First-principles data

crystal; space group; system; functional; result
Au2Ag8Zn; -; (001) slab, ≈12-Å-thick layer with the outermost Ag substituted by Cu, indices in the ordered crystal's lattice basis; PBEsol; "⟨dNN⟩ 2.683 Å; vertical height h between the lowest and highest atoms 10.70 Å; nearest-neighbour separation between a substitutional atom and the host film 2.426 Å"
Sr2CdO3(10-10) slab; P-3m1; 9.2 Å thick; HSE06; "⟨dNN⟩ 2.272 Å; z_max − z_min of the slab's atomic positions 8.378 Å; shortest interatomic distance 2.081 Å"
Ni4S(001) slab; P-421c; 5.0 Å thick; r²SCAN; "⟨dNN⟩ 2.141 Å; z_max − z_min of the slab's atomic positions 4.675 Å; shortest interatomic distance 2.125 Å"
Mn4GaC2As; P-6m2; (11-20) surface, 7.3 Å film; PBEsol; "⟨dNN⟩ 2.048 Å; z_max − z_min of the slab's atomic positions 6.691 Å; shortest interatomic distance 1.850 Å"
Na2LiPSe4(100) slab; I-4; 10.7 Å thick; HSE06; "⟨dNN⟩ 2.441 Å; z_max − z_min of the slab's atomic positions 9.631 Å; shortest interatomic distance 2.176 Å"
MgZrAl(10-10) slab; P-62m; 13.6 Å thick; r²SCAN; "⟨dNN⟩ 2.851 Å; z_max − z_min of the slab's atomic positions 11.86 Å; shortest interatomic distance 2.801 Å"
YRhAu2(100) slab; I-4m2; 6.2 Å thick; r²SCAN; "⟨dNN⟩ 2.851 Å; z_max − z_min of the slab's atomic positions 4.357 Å; shortest interatomic distance 2.780 Å"
YZnAsO; R-3m; (11-20) surface, 9.8 Å film; HSE06; "⟨dNN⟩ 2.317 Å; z_max − z_min of the slab's atomic positions 8.656 Å; shortest interatomic distance 2.130 Å"